We ran HSE06+D3(BJ) on Hf1 S1 Se1 (space group P3m1) (+2% (0001) biaxial strain) and found that its calculated smallest valence-to-conduction band gap at the same k-point is 1.911 eV, its energy relative to the unstrained structure is 9.028 meV per atom and its average in-plane stress (tensile positive) is 3.119 GPa.
We ran SCAN+rVV10 on CuInZrSe3 (copper indium zirconium selenide) (space group P21/m) and found that its formation enthalpy is -0.91 eV/atom.